Compound	Case	Theory	Remark	Change in the cell's dipole moment on adsorption (positive if its positive end points outward) [e Å]	Zero-point correction to the adsorption energy [eV]	Harmonic entropy of adsorption (250 °C, 1 bar) [J/(mol K)]
methylated amorphous SiO₂ as a model for SiOCH, with 2.8 Si–CH₃ nm⁻² and 1.4 OH nm⁻²	pyridine adsorbed, A = 1.45 nm² per cell	r²SCAN+rVV10	one patch of a glass that a learned potential made; the slab may have a lower form	0.23	0.04	-160
β-Si3N4(0001) with 6.0 OH and 6.0 NH per nm², carrying the product of O-H* + MoO2(acac)2 → O-MoO2(acac)* + Hacac	H2 adsorbed, A = 1.50 nm² per cell	r²SCAN+rVV10	the slab has a lower form	0.08	0.04	-61